{"formula": "MnFeO(BO3)", "sg": "Pnma", "xc": "r²SCAN+U", "elastic stiffness constant C11 [GPa]": 267, "elastic stiffness constant C12 [GPa]": 99.8, "elastic stiffness constant C13 [GPa]": 121, "elastic stiffness constant C22 [GPa]": 218, "elastic stiffness constant C23 [GPa]": 91.8, "elastic stiffness constant C33 [GPa]": 260}
{"formula": "Gd2Cu(SO4)2(TeO3)2", "sg": "P-1", "xc": "r2SCAN", "elastic stiffness constant C11 [GPa]": 123, "elastic stiffness constant C12 [GPa]": 25.0, "elastic stiffness constant C13 [GPa]": 41.6, "elastic stiffness constant C22 [GPa]": 103, "elastic stiffness constant C23 [GPa]": 39.6, "elastic stiffness constant C33 [GPa]": 85.6}